Calculated properties

With ωB97X-D3(BJ), we obtain for gaseous WOCl4(NHMe2) (name: tetrachloro(dimethylamine)oxotungsten) a min ∠Cl-W-N of 79 °, a largest Cl–W–N bond angle of 85 °, a min ∠Cl-W-O of 98 °, a largest Cl–W–O bond angle of 99 ° and a N–W–O interatomic angle of 175 °.
With ωB97X-D3(BJ), we obtain for gaseous WOCl4(NCMe)⁺ (doublet, cation of: (acetonitrile)tetrachlorooxotungsten) a min ∠Cl-W-N of 80 °, a largest Cl–W–N bond angle of 83 °, a min ∠Cl-W-O of 96 °, a largest Cl–W–O bond angle of 100 ° and a N–W–O interatomic angle of 176 °.